First-principles data

Task: estimate the r²SCAN result for lithium tetraselenophosphate (Li3PSe4) [No. 31].
Answer: bulk elastic modulus 28 GPa

Task: estimate the DD-r2SCANH with spin-orbit coupling result for Al1 Be1 Cu1 N5 P1 Si1 [No. 20].
Answer: calculated energy gap 3.67 eV

Task: estimate the r²SCAN result for interstitial N in Ti3Si2 [P63/mmc].
Answer: N–host binding energy for a single guest atom 3.85 eV, V(host + one N atom) − V(host) -2.3 Å³ and net spin moment change of the simulation cell after inserting one nitrogen atom 0.08 Bohr magnetons

Task: estimate the r²SCAN result for TlTi5O4Te2 [P4/mmm].
Answer: heat of formation -2.06 eV atom⁻¹

Task: estimate the r2SCAN+rVV10 result for In1 Li1 Mg3 O5 [No. 8].
Answer: shear elastic modulus 109 GPa and E 264 GPa

Task: estimate the r²SCAN result for a V_K[0] center in ordered Cs0.5K0.5Si [No. 142] (K-rich chemical potentials).
Answer: formation energy 1.41 eV

Task: estimate the r2SCAN+U+rVV10 result for As4 Mn1 Ni4 O26 Re2 Te1 [No. 143].
Answer: calculated electronic band gap Eg with SOC included 2.50 eV

Q: What does HSE give for Si3B2N6 [I-43m]?
A: The calculated energy gap is 5.11 eV.

Task: estimate the r²SCAN result for K1 Pd2 [No. 227].
Answer: heat of formation -0.05 eV atom⁻¹

Task: estimate the HSE result for Ba4Zr3TiO12 [P4/mmm] (remark: or more).
Answer: HSE06 electron effective mass along the heaviest direction 50 m_e

Task: estimate the r²SCAN result for the Cd1 Mg2 S3(10-12) surface [No. 164].
Answer: E_vac − E_VBM 5.56 eV

Task: estimate the r²SCAN result for La1 O4 Pd3 [No. 223].
Answer: shear elastic modulus 45 GPa and E 126 GPa

Task: estimate the r²SCAN result for Tl2Sc6Sb3Se6 [P-31m].
Answer: heat of formation -1.39 eV atom⁻¹

Task: estimate the r²SCAN result for a neutral Cu vacancy in NaCuS2 [C2/m] (Cu-rich).
Answer: formation energy 0.73 eV

Q: What does r²SCAN give for C5 Sc3 Ti3 [No. 8]?
A: The shear elastic modulus is 127 GPa and the E is 299 GPa.

Q: What does r²SCAN give for N5 Te1 Zr4 [No. 164]?
A: The net magnetization is 0.00 Bohr magnetons per atom.

Q: What does r²SCAN give for the Hf1 O6 Sr1 Te1(11-22) surface [No. 149]?
A: The γ_surf is 1.04 J/m^2.

Q: What does the study of adsorption in HSE06+D4 (starting from r2SCAN+rVV10's structures) give for the Ag1 Al2 Br8(110) surface [No. 12]?
A: The E_ads of CO (HSE06+D4) is -0.14 eV.

Q: What does r2SCAN+U give for the (11-20) surface of CuBe3AlO5 [P63mc]?
A: The γ_surf is 1.47 J/m^2.

Q: What does r²SCAN give for Al1 Be2 H1 Os2 Si1 [No. 1]?
A: The calculated smallest direct gap is 1.11 eV.

Q: What does r²SCAN give for half-Heusler MnIrSb [No. 216] (remark: the magnetic order is undecided)?
A: The net magnetization is 1.15 Bohr magnetons per atom.
Experimentally, it has a saturation moment per atom of 1.27 μB (C1_b half-Heusler).

Task: estimate the r²SCAN result for Ga2 Hf2 N5 Na1 [No. 156].
Answer: heat of formation -1.23 eV atom⁻¹

Task: estimate the r2SCAN+rVV10 result for ordered Ba0.75Sr0.25O2 [No. 65].
Answer: calculated density 5.53 g cm⁻³, E_hull (compound itself excluded from the hull) 13 meV/atom and E_coh per atom 4.77 eV atom⁻¹

Q: What does r²SCAN give for Ag4 Au4 In1 [No. 12]?
A: The volume is 17.8 Å³ per atom.